First-principles data

- Cs4Zn3CrO8 (P-4): r2SCAN meta-GGA volume 18.9 Å³/atom